First-principles data

| Crystal | Symmetry | Theory | Volume [Å³/atom] |
|---|---|---|---|
| Co2Ni2SiGe | Pm | PET-OMat-S (machine-learned potential) | 11.3 |